DFT results

substitutional defect Cr_Se in an unsupported 2H-WSe$_2$ sheet one monolayer thick; r2SCAN+rVV10 (remark: a lower bound, as the guest's own compounds aren't counted; not checked against measurements); formation energy when neutral (W-rich, with Cr from bcc Cr) 3.13 eV; formation energy when neutral (Se-rich, with Cr from bcc Cr) 3.94 eV
free-standing brookite TiO$_2$(100) slab with 6 cation layers, hkl in the 9.2 × 5.4 × 5.1 Å cell setting, 1 HF/28 Å² adsorbed on each face; HSE06 on r2SCAN+rVV10 geometries (remark: not checked against measurements; sensitive to the arrangement of H; the k-mesh can miss a band edge); ionisation energy (mean of both faces) 9.04 eV; electron affinity (mean of both faces) 5.13 eV; calculated band gap (counting any surface states) 3.91 eV
the gas-phase dissociative electron attachment e⁻ + PH2(OH) → PH2 + OH⁻; PBE0-D3(BJ)//ωB97X-D3(BJ) (remark: not checked against measurements); thermochemical threshold energy at 0 K 2.07 eV
gaseous SrH, name: strontium monohydride; binary-encounter-Bethe (BEB) theory on Hartree-Fock orbitals with an ωB97M-V threshold (remark: not checked against measurements); total electron-impact ionization cross section at 50 eV 7.04 Å²; total electron-impact ionization cross section at 70 eV 6.15 Å²; total electron-impact ionization cross section at 100 eV 5.12 Å²; total electron-impact ionization cross section at 200 eV 3.29 Å²; total electron-impact ionization cross section at 500 eV 1.65 Å²; total electron-impact ionization cross section at 1000 eV 0.941 Å²
reaction 5 Al(C2H5)3(g) + 4 Ti(CH3)Cl3(g) → TiAl(s) + 4 Al(C2H5)2(CH3)(g) + 3 TiCl4(g) + 7/2 C2H4(g) + 7/2 C2H6(g); optB88-vdW//rev-vdW-DF2 (remark: this method missed its lab check, putting depositions too far uphill); electronic reaction energy -0.11 eV; reaction free energy with each gas at 1 bar (200 °C) -3.22 eV; reaction free energy with each gas at 1 bar (300 °C) -3.84 eV; reaction free energy with each gas at 1 bar (400 °C) -4.44 eV
R3m InGaZnO$_4$ with 25% of the Ga atoms replaced by Tl (3.1×10²¹ cm⁻³), gallium and zinc occupying different crystal layers, neutral dopant superlattice, r2SCAN cell parameters of the undoped host, SOC excluded; HSE06 on r2SCAN geometries (remark: not checked against measurements); number of free carriers per dopant in the host's bands 0.00; calculated band gap of the undoped host 2.996 eV; calculated gap between the doped cell's filled and empty bands (at the sampled k-points) 2.629 eV
B2 IrAl; DFT (PBEsol) (remark: not checked against measurements); electron-phonon coupling constant λ 0.0975; transport electron-phonon coupling constant λ_tr 0.0659; logarithmic average phonon energy ω_log 15.5 meV
freestanding HfO$_2$ membrane with (210) faces and 7 cation layers, derived from the antipolar orthorhombic Pbca polymorph, indexing cell: 10.0 × 5.2 × 5.0 Å, adsorbates: none; r2SCAN on r2SCAN+rVV10 geometries (remark: not checked against measurements); surface energy (mean of both faces) 1.90 J/m²; energy relative to the bulk monoclinic (P21/c) phase 659.4 meV per cation; energy of the crystal that it was cut from relative to the bulk monoclinic (P21/c) phase 44.1 meV per cation; magnitude of the difference between its faces' vacuum levels 0.12 eV
supported Cu_3 cluster on a single layer of MoTe$_2$, unreacted with the surface; rev-vdW-DF2 (remark: the same calculation in r2SCAN+rVV10 missed its lab check); energy of the heaped or upright form less the flat-lying form -0.28 eV
a-Al$_2$O$_3$ (7.2 OH/nm²), reaction C2H2N3* + H2 → triazole + H* at a full inhibitor layer of 1,2,4-triazole (bound by triazole + OH* → C2H2N3* + H2O; 2.7 per nm²), lateral cell area 1.11 nm², under 10 Pa of gas; transition-state theory on r2SCAN+rVV10 (remark: this method missed its lab check on layers' densities and losses; one patch of a glass that a learned potential made; the slab has a lower form); log10 of the net rate per site in s⁻¹, ignoring competing reactions (150 °C) -29.0; log10 of the net rate per site in s⁻¹, ignoring competing reactions (250 °C) -23.0; log10 of the net rate per site in s⁻¹, ignoring competing reactions (350 °C) -18.8; log10 of the net rate per site in s⁻¹, ignoring competing reactions (450 °C) -15.9
Be-substituted m-phase Hf$_{0.5}$Zr$_{0.5}$O$_2$ (P21/c) with a Be cation fraction of 6.25% and a compensating O-vacancy fraction of 3.12%, zero external stress, random alloy modelled by one Hf$_{15}$Zr$_{15}$Be$_2$O$_{62}$ SQS; HSE06 hybrid DFT (remark: not checked against measurements); calculated band gap (counting any defect levels) 5.42 eV
monoclinic HfO2(001) on amorphous SiO2, Hf atom (bonded to 6 O at 2.07 to 2.33 Å; 2.0 Å from the defect's centre; 1.4 Å into the monoclinic HfO2 from the interface) at an O vacancy (charge 0; 1.5 Å into the monoclinic HfO2 from the interface) in a stack; r2SCAN ΔSCF on HSE06 geometries (remark: atoms' shifts narrowly missed their lab check; one small model of the interface; the frozen core made Hf's shifts 21% too large in test molecules); core-level Hf 4f binding-energy shift (relative to the mean line inside the monoclinic HfO2 without the defect) 0.21 eV
model Mo native-oxide surface (amorphous MoO$_3$, 4.1 OH sites/nm²) with respect to amorphous SiO$_2$ (4.1 OH sites/nm²), initial uptake of MoO2Br2 with no inhibitor, 10 Pa precursor partial pressure; transition-state theory on ωB97M-V//r2SCAN+rVV10 (no better than guessing on published processes) (remark: r2SCAN+rVV10 missed its lab check on sticking probabilities; first steps on ideal surfaces, not a film's selectivity; one patch of a glass that a learned potential made; the limits are for a further step that takes 1 s or no time; the slab has a lower form; this approach missed its lab check on selectivity; uptake on oxidised Mo is rough); lower limit of log10 of the uptake rate on oxidised Mo over that on SiO2 (250 °C) -3.7; lower limit of log10 of the uptake rate on oxidised Mo over that on SiO2 (400 °C) -2.8; lower limit of log10 of the uptake rate on oxidised Mo over that on SiO2 (550 °C) -2.2; upper limit of log10 of the uptake rate on oxidised Mo over that on SiO2 (250 °C) 0.9; upper limit of log10 of the uptake rate on oxidised Mo over that on SiO2 (400 °C) 0.8; upper limit of log10 of the uptake rate on oxidised Mo over that on SiO2 (550 °C) 0.7
gas-phase reaction SnCl3(NEtMe) → SnCl2(NEtMe) + Cl; PBE0-D3(BJ); Sn-Cl distance to the leaving ligand in the reactant 2.322 Å; total Wiberg-Mayer bond order to the leaving ligand 0.79; relaxed force constant of the bond that breaks 218 N/m; Bader charge on the leaving ligand in the reactant -0.56 e; electronic dissociation energy to unrelaxed fragments 356 kJ/mol
(0001) face of beta-Si$_3$N$_4$ carrying 6.0 NH$_2$ sites and 6.0 NH sites per nm², band of the rock of CH3 bonded to N (mixed with the antisymmetric N-C stretch of CH3 bonded to N; the 2nd highest in wavenumber of 4 such; 3 modes per cell) at the reacting site after the step N-H* + HfCp(NMe2)3 → N-Hf(C5H5)(NMe2)2* + HNMe2, cell area 1.5 nm²; DFT (PBEsol) (remark: such values missed their lab check in r2SCAN+rVV10; the product may have lower forms); harmonic wavenumber (intensity-weighted mean) 1128 cm-1
gas-phase reaction NiF2 + SiH4 → NiHF + SiH3F; ωB97M(2)//PBE0-D3(BJ) (remark: not checked against measurements); reaction enthalpy at 298 K -17.3 kJ/mol
O$_2$ incorporated substitutionally on the selenium sublattice of a free-standing InSe monolayer; r2SCAN+rVV10; most stable charge with Fermi level in mid gap 0.00 e
Nb (niobium) (Im$\bar{3}$m, cubic), isolated [100] nanowire with a diameter of 0.79 nm, made, 9 atoms per unit cell; r2SCAN meta-GGA (remark: magnetic here, unlike the bulk, perhaps spuriously; functionals differ widely on its moments; another spin state competes); density of states at the Fermi level 1.05 states/(eV atom)
reaction Ru(CH2CHCHCH2)(PhEt)* → Ru(PhEt)* + CH2CHCHCH2* on Ru(0001) precovered with 0.6 PhEt per nm², 1.59 nm² cell, PhEt: ethylbenzene; rev-vdW-DF2 (remark: this method missed its lab check on clean surfaces' barriers; DFT didn't follow the whole path); activation barrier from the adsorbed reactant 0.52 eV; energy of the transition state relative to the gas-phase reactant -2.27 eV; energy of the transition state less that on the clean surface, both relative to the gas 0.60 eV
Si(100)-(2×1):H with one H per dimer atom, reaction RuCpEt(CO)2 → Ru(C5H5)(CO)2* + Et* (opening one of the surface's Si-Si bonds; RuCpEt(CO)2 = dicarbonyl(cyclopentadienyl)(ethyl)ruthenium), 1.18 nm² supercell; r2SCAN+rVV10; length of the new Ru-Si bond in the product 2.44 Å; length of the new C-Si bond in the product 1.89 Å
*CCHCHCHCO → *CCHCCHCO + *H over Co(0001); r2SCAN+rVV10//rev-vdW-DF2 (remark: the same calculation in rev-vdW-DF2 missed its lab check; its magnetic state may differ from rev-vdW-DF2's); activation barrier from the adsorbed reactant 0.74 eV
an isolated pair of neutral Cu and Ir atoms, lowest electronic state found, relative to the separate atoms; scalar-relativistic MP2 (remark: not checked against measurements); interaction energy (0.9 Å apart) 258.4 eV
low quartz (silica), Li-B pair (Li$_{\mathrm{i}}$–B$_{\mathrm{Si}}$), q = 0; r2SCAN meta-GGA (remark: such values missed their lab check); initial-state O 1s binding-energy shift from the perfect crystal (mean over 2 atoms 1.2 Å from the defect's centre) -0.48 eV; initial-state O 1s binding-energy shift from the perfect crystal (mean over 2 atoms 2.3 Å from the defect's centre) -0.92 eV; initial-state Si 2p binding-energy shift from the perfect crystal (mean over 2 atoms 2.8 Å from the defect's centre) -0.14 eV; initial-state O 1s binding-energy shift from the perfect crystal (mean over 2 atoms 3.1 Å from the defect's centre) 0.78 eV; initial-state O 1s binding-energy shift from the perfect crystal (one atom 3.2 Å from the defect's centre) 0.13 eV; initial-state Si 2p binding-energy shift from the perfect crystal (mean over 2 atoms 3.6 Å from the defect's centre, the lower in value of 2 sorts there) -0.35 eV
the reaction SiBr* + H* → HBr* + Si* on Si-terminated C49-TiSi2(021) (axes a < c < b); rev-vdW-DF2; Si-Br distance in the transition state (breaking bond) 3.04 Å; Br-H distance in the transition state (forming bond) 1.67 Å; magnitude of the transition state's imaginary frequency (rigid slab) 205 cm-1; net Bader charge on the adsorbate in the transition state -0.21 e; zero-point correction to the forward barrier -0.09 eV
5-layer stack of GaSe in AbbA BccB AbbA BccB AbbA stacking, anion positions in capital letters, lowest atomic plane first; DFT-LDA (remark: not checked against measurements); valence band maximum relative to the vacuum above -5.249 eV; conduction band minimum relative to the vacuum above -4.145 eV
CCN adsorbed on Rh(211); rev-vdW-DF2; net Bader charge on the adsorbate -0.81 e; work function change on adsorption (one adsorbate per 1.07 nm²) 0.13 eV; highest harmonic wavenumber of the adsorbate 1592 cm-1
gas-phase reaction CrO2Br2 → CrO2Br + Br; ωB97M-V//PBE0-D3(BJ) (remark: unsure, as CCSD(T) disagrees); bond dissociation enthalpy at 298 K 200.3 kJ/mol; Gibbs energy of reaction at 298 K and 1 bar 156 kJ/mol; Gibbs energy of reaction at 500 K and 1 bar 127 kJ/mol; Gibbs energy of reaction at 700 K and 1 bar 98 kJ/mol
Sc$_3$Cu$_4$Si$_4$ (Immm, orthorhombic), crystal structure from r²SCAN, cell edges a, b, c in order of increasing length; HSE06 hybrid DFT; ballistic conductance per area (across the (001) plane) 0.180 ×10¹⁵ S/m²; ballistic conductance per area (across the (100) plane) 0.307 ×10¹⁵ S/m²; ballistic conductance per area (across the (010) plane) 0.262 ×10¹⁵ S/m²; ballistic conductance per area (across the (110) plane) 0.313 ×10¹⁵ S/m²; ballistic conductance per area (across the (101) plane) 0.299 ×10¹⁵ S/m²; ballistic conductance per area (across the (011) plane) 0.258 ×10¹⁵ S/m²
wurtzite GaN with Mg on 12.5% of the cation sites and Si on 12.5% of the cation sites, stress-free, one quasi-random Ga36Mg6Si6N48 cell, single domain; DFT-LDA (remark: not checked against measurements); elastic constant C11 346 GPa; elastic constant C12 133 GPa; elastic constant C13 101 GPa; elastic constant C33 372 GPa; elastic constant C44 93 GPa
the Σ59 (7-13)[11-2] symmetric tilt grain boundary in bcc W; r2SCAN meta-GGA (remark: not checked against measurements); work of separation 5.02 J/m²
substitutional Sn at the Ru site 4.3 Å below the Al-terminated RuAl(100) surface; r2SCAN+rVV10 on rescaled rev-vdW-DF2 geometries (remark: the same calculation in rev-vdW-DF2 missed its lab check on pure metals); substitution energy (Sn taken from solid α-Sn, Ru returned to solid Ru) 1.10 eV
gas-phase ion-pair formation e⁻ + MoCp2Br2 → MoCpBr2⁺ + Cp⁻ + e⁻; PBE0-D3(BJ)//ωB97X-D3(BJ) (remark: not checked against measurements); thermochemical threshold energy at 0 K 7.99 eV